Simulation summary

Task: estimate the r2SCAN result for a defect pair of a phosphorus-for-silicon substitution and a sulfur-for-carbon substitution (P_Si–S_C) in 4H-carborundum (4H polytype, charge +1, Cs symmetry, atom: the defect's P, with 3 C and 3 Si as neighbours).
Answer: highest single-atom vibrational wavenumber with all other atoms frozen 533 cm⁻¹, Einstein wavenumber along the intermediate principal axis (all other atoms fixed) 529 cm⁻¹ and ν̃_E (softest axis, all other atoms fixed) 367 cm⁻¹

Task: estimate the harmonic transition-state theory on r2SCAN+rVV10//rev-vdW-DF2 result for the reaction Ru(C6H6)(chd)* → Ru(cyclo[CCHCHCHCHCH])(chd)* + H* on Ru(10-15) precovered with 5.9 O per nm² (1.69 nm² cell, chd: 1,3-cyclohexadiene) (remark: the same calculation in rev-vdW-DF2 missed its lab check on clean surfaces' barriers; the layer rearranges into a higher form than its reference, and a lower one may exist; the search may have missed a lower arrangement of the layer; may be too fast, as any rise to the separated fragments isn't counted).
Answer: log10 of the probability of reaction per impinging gas molecule at 300 °C, provided the layer does not block it 0.0

Q: What does ωB97X-D3(BJ) give for an intermediate of the gas-phase ligand exchange Hf(CH3O)2(CH3)2 + Al(CH3)3 → Hf(CH3O)(CH3)3 + Al(CH3O)(CH3)2 (singlet, with both the old and the new bonds)?
A: The r(Al–O) for the bond made in the reaction is 1.86 angstrom and the Mayer bond order of the new Al–O bond made by the reaction is 0.53.

Q: What does optB86b-vdW give for monolayer GaSe on a polar monolayer of α-In2Se3-type Al2Se3 (1×1 on 1×1 cells, the polar layer strained to fit, as the polar layer's dipole switches from away from GaSe to toward it) (remark: not checked against measurements)?
A: The change in the electric potential rise from the lower to the upper vacuum region is 3.407 V, the CBO change (GaSe minus polar layer) is -1.701 eV and the mean electrostatic potential shift Δφ at the atoms of GaSe minus that at the atoms of the polar layer is 1.671 V.

Task: estimate the PBEsol on r2SCAN geometries result for W on Nb's site in NbAl3 (I4/mmm) (rich limits set by the pure elements or spontaneous vacancies, ignoring other compounds) (remark: not checked against measurements).
Answer: dissolution energy of W from bulk W (Nb-rich) 1.06 eV and dissolution energy of W from bulk W (Al-rich) -0.63 eV

Q: What does r2SCAN give for an O vacancy in amorphous In2O3 (180-atom sample no. 6) (remark: a learned potential made the glass; not checked against measurements)?
A: The ⟨E⟩ over all locally relaxed O sites minus E of the most stable configuration found, charge state +2 is 1.25 eV.

Task: estimate the r2SCAN result for Ca/Ta co-substituted Pca2₁ Hf0.5Zr0.5O2 (Ca on 6.25% of cation sites, Ta on 12.5% of cation sites) (relaxed lattice parameters and positions (zero stress), one Hf13Zr13Ta4Ca2O64 SQS, no configurational averaging) (remark: not checked against measurements).
Answer: calculated band gap (counting any defect levels) 3.99 eV

Task: estimate the HSE06 result for a Ga atom (bonded to 3 O at 2.00 to 2.21 Å; 1.8 Å from the defect's centre; 0.9 Å into the amorphous Al2O3 from the interface) at an O vacancy (charge 0; 1.9 Å into the amorphous Al2O3 from the interface) in a stack of amorphous InGa3Zn2O8 capped with amorphous Al2O3 (remark: one small model of the interface).
Answer: gallium partial atomic charge (IAO scheme, ground state) 0.55 e

Task: estimate the HSE06 ΔSCF on r2SCAN+rVV10 geometries result for a C atom (in C2H5O; bonded to 2 H, O and C) of the adsorbed product of the step OH* + EtOH → OEt* + H2O on hydroxyl-terminated wurtzite ZnO(0001) with bridging OH at a surface density of 5.6 nm⁻² (coverage = 0.92/nm2) (remark: the slab has an unscreened polarization field; the slab's own field lowers the top's lines by roughly 0.2 eV against the substrate's; the product may have lower forms).
Answer: C 1s binding energy (referenced to the vacuum level of the adsorbate-free surface, calibrated to one measured line) 289.98 eV

Q: What does PBEsol on r2SCAN geometries give for the recoil ejection of O from the surface of fluorinated bixbyite Y2O3(111), with 9.3 F per nm² (O bonded to 3 Y atoms of the slab and 0.35 Å lower than the highest atom, initial velocity along the outward normal, 1.94 nm² supercell, T = 0 K) (remark: not checked against measurements)?
A: The unrelaxed binding energy of O (cost of removal as a neutral atom, all atoms fixed) is 10.24 eV.

Q: What does HSE06 give for W on Hf's site near the interface of monoclinic HfO2(001) on amorphous SiO2 (depth 1.1 Å into m-HfO2 measured from interface 2, 7 O neighbours) (remark: one site in one model; this method missed its lab check; includes rebonding)?
A: The vertical +2→+1 transition level above the VBM of monoclinic HfO2 is 4.40 eV, the E_rel (q: +2 → +1, after the vertical transition) is 1.30 eV, the vertical +1→+2 transition level above the VBM of monoclinic HfO2 is 1.88 eV, the E_rel (q: +1 → +2, after the vertical transition) is 1.22 eV and the offset ΔQ of the potential energy minima in the configuration coordinate diagram, +2/+1 is 8.0 amu^½ Å.

Task: estimate the harmonic transition-state theory on rev-vdW-DF2 result for the reaction SiH3Cl* → SiH2Cl* + H* on Si-terminated NbSi2(10-12) precovered with 7.8 CH3 per nm² (cell cross-section 1.53 nm^2) (remark: this method missed its lab check on clean surfaces' barriers; the surface itself rearranges; the layer rearranges into a higher form than its reference, and a lower one may exist; may include a further rebuilding of the surface; any barrier to entering the layer is left out).
Answer: log10 of the probability of reaction per impinging gas molecule at 300 °C, provided the layer does not block it -1.6

Task: estimate the transition-state theory with Eckart tunneling on ωB97M-V//ωB97X-D3(BJ) result for the gas-phase abstraction WH2Cp2 + F → WHCp2 + HF (remark: not checked against measurements; in ωB97M-V at 300 °C it's limited by collisions, so only an upper bound; overstated, as the saddle lies below the reactants; strong spin-orbit coupling is left out).
Answer: log10 of the ratio of reaction rate to collision rate at 100 °C in the high-pressure limit 0.0, log10 of the ratio of reaction rate to collision rate at 200 °C in the high-pressure limit 0.0, log10 of the ratio of reaction rate to collision rate at 300 °C in the high-pressure limit 0.0 and log10 of the ratio of reaction rate to collision rate at 400 °C in the high-pressure limit 0.0

Task: estimate the HSE06-D3//r2SCAN+rVV10 result for HBr adsorbate on a clean TiO2(001) substrate (anatase phase) (coverage 0.78 per nm², reacted: split into Br (on Ti) and H (on O), 1 Br-H bond opened) (remark: not checked against measurements; the real surface's reconstruction is left out; the surface is metastable, as it has a lower form; other products may be lower).
Answer: energy of reactive adsorption from the gas phase, negative for exothermic adsorption -2.50 eV

Q: What does HSE06 + transition-state theory with a kT/h prefactor give for an O vacancy near the interface of Al2SiO5 on GaN(0001) (0.8 Å into the amorphous Al2SiO5 from interface 1, the Ga face, (0001), of GaN against Al2SiO5, total charge 0, reaction: the O vacancy + H2 → 2 H on its cations) (remark: one path at one site in one model; the reactants have a lower arrangement; not checked against measurements)?
A: The log10 of the forward rate constant (s⁻¹) from the ZPE-corrected barrier at 125 °C is 8.9 and the log10 of the forward rate constant (s⁻¹) from the ZPE-corrected barrier at 400 °C is 10.7.

Q: What does r2SCAN+rVV10 give for the etch step (*O)SiF3 + Cl2(g) → *OCl + SiClF3(g) (Cl2 breaking the last Si-O back bond; once the site has reacted with 2 HF) on α-SiO2 (cristobalite) (101) functionalized with 4.9 NH2 groups per nm² (supercell cross-section 1.63 nm²) (remark: this method missed its lab check on barriers; a lower path may exist; the surface is metastable, as it has a lower form)?
A: The ΔE‡ relative to the adsorbed reactants is 3.19 eV, the TS energy relative to isolated reactants is 2.65 eV and the reverse activation energy relative to the adsorbed products is 1.49 eV.

Q: What does harmonic transition-state theory on RPBE//rev-vdW-DF2 give for the decomposition of SiH(CH3)3* to Si(CH3)3* + H* over Mo(110) in the presence of coadsorbed cyclopentadienyl (Cp) at 2.3 nm⁻² (cell cross-section 1.75 nm^2) (remark: an adsorbed state may be short-lived; may be too fast, as any rise to the separated fragments isn't counted; the reactant is unbound in this method, so this means little)?
A: The log10 of the forward rate coefficient in s⁻¹ at 200 °C is 9.0, the log10 of the forward rate coefficient in s⁻¹ at 300 °C is 9.5 and the log10 of the forward rate coefficient in s⁻¹ at 400 °C is 9.8.

Task: estimate the r2SCAN+rVV10 result for rock-salt MgO with 2 Al for Mg and 1 Mg vacancy in 16 formula units (lowest arrangement found, stress-free, space group I4/mmm, pseudocubic axes a ≤ b ≤ c) (remark: not checked against measurements).
Answer: length of lattice vector a 4.152 angstrom, b-axis length 4.157 angstrom, lattice parameter c 4.157 angstrom and V/Z 17.94 Å³

Task: estimate the DD-r2SCAN result for interstitial Al in α-Al2O3 (R-3c) (net spin 0 μB at charge +1 and 1 μB at charge 0, in a metastable form at charge +1).
Answer: transition level ε(+1/0) measured from the VBM 8.12 eV and transition level ε(+1/0) measured down from the CBM 2.02 eV

Q: What does r2SCAN+rVV10 give for the etch step (*Si)(*SiH)Si(OH)2 + H2O2(g) → (*Si)Si(OH)3 + *SiH(OH) (H2O2 breaking the Si-Si chain bond; once the site has reacted with 1 H2O) on H/Si(110) at a coverage of one H on every top-layer Si atom (supercell cross-section 1.25 nm²) (remark: not checked against measurements)?
A: The E(product) − E(separated reactants) is -4.67 eV and the energy change on forming the product from the separated reactants at the most favourable site identified is -4.85 eV.

Q: What does transition-state theory on r2SCAN+rVV10 give for a lone W atom adsorbed on Cu(110) with both in-plane lattice constants expanded by 3% (remark: not checked against measurements; the adatom is metastable, as it's lower once it enters or rearranges the surface; functionals disagree on its spin; the prefactor is assumed, and may be tenfold off; only a scale, as the barrier is under 3 kT)?
A: The exchange rate per path with a surface atom at 250 °C is 1.3e+11 s⁻¹ and the exchange rate per path with a surface atom at 400 °C is 2.4e+11 s⁻¹.

Task: estimate the r2SCAN on HSE06 geometries result for a ruthenium-for-gallium substitution (Ru_Ga) in wurtzite gallium mononitride (charge +2, spin 1/2, about Cs symmetry, nucleus: Ga with 4 N at 1.92 to 2.07 Å, 3.19 Å from the atom with the most spin) (remark: the isotropic part lacks core polarization; in a test radical the isotropic part was over 25% off the all-electron value).
Answer: A_iso(⁶⁹Ga) 46.4 MHz and Ga-69 dipolar hyperfine constant A_dip (A∥ = A_iso + 2A_dip) 7.95 MHz

Task: estimate the PBE0-D3(BJ)//ωB97X-D3(BJ) result for the gas-phase oxidative addition CuCp + CH3CH2I → Cu(C2H5)CpI (remark: the same calculation in ωB97M-V missed its lab check on activation energies; backside and radical paths weren't searched).
Answer: enthalpy of the singlet transition state relative to the separated reactants at 298 K -48.9 kJ/mol

Task: estimate the r2SCAN ΔSCF on r2SCAN+rVV10 geometries result for a C atom (bonded to O and 2 C) of intact adsorbed acetylacetone (enol) on clean (0001) surface of hexagonal La2O3 (coverage = 0.83/nm2) (remark: not checked against measurements; at best metastable, as a reacted form is lower; a little less sure, as it converged slowly).
Answer: EB(C 1s) − EB(C 1s of Hacac gas, site bonded to O and 2 C with heavy atoms at 1.25, 1.43 and 1.50 Å) -1.98 eV and final-state (screening) part of the C 1s shift (relative to C bonded to O and 2 C in gaseous Hacac, 1.25, 1.43 and 1.50 Å from its heavy neighbours) -1.38 eV